DFT results

Task: estimate the DFT (PBE) result for β-Si$_3$N$_4$ in P6$_3$/m (initialized in the P63 phase).
Answer: relative energy vs. the P63/m polymorph 0.00 meV per atom